Ca<sub>2</sub>GeS<sub>4</sub> (Fddd, #70) | MACE-MPA-0 (machine-learned potential) | enthalpy of formation -1.4 eV atom⁻¹
MgIn<sub>4</sub>Ga<sub>4</sub> (I4/mmm, #139) | DFT-HSE06 (remark: doubtful: it includes the strain energy of another functional's geometry) | enthalpy of formation 0.0 eV atom⁻¹
MgBeSi<sub>2</sub>As<sub>2</sub>P<sub>2</sub> (C2, #5) | SCAN | enthalpy of formation -0.4 eV atom⁻¹
Li<sub>4</sub>AgCu (Amm2, #38) | DFT (LDA) (remark: doubtful: it includes the strain energy of another functional's geometry) | enthalpy of formation -0.1 eV atom⁻¹
NiAu<sub>2</sub>In (I4/mmm, #139) | DFT-PBEsol | enthalpy of formation -0.1 eV atom⁻¹
BeCd4S5 (I-4) | DFT-HSE06 | enthalpy of formation -0.8 eV atom⁻¹
Ni<sub>2</sub>CuAl<sub>4</sub> (C2/m, #12) | DFT-HSE06 | enthalpy of formation -0.5 eV atom⁻¹
NiCu<sub>2</sub>Zn<sub>3</sub> (P-3m1, #164) | BEEF-vdW (remark: doubtful: it includes the strain energy of another functional's geometry) | enthalpy of formation -0.1 eV atom⁻¹
La<sub>5</sub>InSe<sub>4</sub> (I4/m, #87) | DFT-HSE06 (remark: doubtful: it includes the strain energy of another functional's geometry) | enthalpy of formation -1.9 eV atom⁻¹
ZrNb2Pt (Ama2) | DFT (LDA) (remark: doubtful: it includes the strain energy of another functional's geometry) | enthalpy of formation -0.5 eV atom⁻¹
Zn2CdHgAs8 (C222) | WC (remark: doubtful: it includes the strain energy of another functional's geometry) | enthalpy of formation 0.0 eV atom⁻¹
CaAgAu<sub>3</sub>P<sub>2</sub> (Amm2, #38) | PET-MAD-S 1.6 (machine-learned potential) | enthalpy of formation -0.4 eV atom⁻¹